Simulation summary

amorphous Ga-Zn-O with Ga:Zn = 5:1, Ga atom (bonded to 4 O; 3.71 Å from the defect) at an O vacancy holding one H (charge +1; as H on metal; the missing O was bonded to 3 Ga; nearest metals Ga at 1.8 Å, Ga at 2.1 Å, Ga at 2.9 Å, Ga at 3.1 Å and Ga at 3.7 Å) by r²SCAN (remark: such values missed their lab check; a learned potential made the glass; includes a lasting rearrangement of the glass) => ⁷¹Ga quadrupolar coupling constant C_Q -8.8 MHz, electric field gradient asymmetry parameter 0.52
amorphous In-Ga-O with In:Ga = 1:5, Ga atom (bonded to 5 O; 2.50 Å from the defect) at interstitial H (charge +1; as a hydroxyl; nearest metals Ga at 2.5 Å, Ga at 2.6 Å, In at 2.7 Å, Ga at 3.2 Å and Ga at 3.4 Å) by HSE06 on r²SCAN geometries (remark: such values missed their lab check; a learned potential made the glass; includes a lasting rearrangement of the glass) => ⁷¹Ga quadrupolar coupling constant C_Q 13.4 MHz